## Cu/Cu(100), single adatom at a close-packed step with alternating Cu and In edge atoms
DFT-PBEsol results
remark: the same calculation in r2SCAN+rVV10 missed its lab check on barriers; the adatom is metastable, as it's lower once it enters or rearranges the surface; it may sink or react before it hops; the added element's arrangement is assumed
terrace hopping barrier, upper terrace: 0.627 eV
barrier to adatom hopping along the ascending step edge, on the lower terrace side: 0.464 eV
interlayer hopping barrier Ea, upper step edge → lower terrace: 0.739 eV
Ehrlich–Schwoebel barrier for hopping (step-descent saddle energy minus terrace saddle energy): 0.192 eV
activation energy for step descent via the exchange mechanism, starting at the upper edge: 0.214 eV
EES (exchange), descent saddle relative to terrace saddle: -0.333 eV

## single Rh adatom at a close-packed step on vicinal Ir(100)
r²SCAN+rVV10 results
remark: this method missed its lab check on barriers
terrace hopping barrier, upper terrace: 1.021 eV
barrier to adatom hopping along the ascending step edge, on the lower terrace side: 0.923 eV
interlayer hopping barrier Ea, upper step edge → lower terrace: 1.411 eV
Ehrlich–Schwoebel barrier for hopping (step-descent saddle energy minus terrace saddle energy): 0.379 eV
activation energy for step descent via the exchange mechanism, starting at the upper edge: 1.501 eV
EES (exchange), descent saddle relative to terrace saddle: 0.469 eV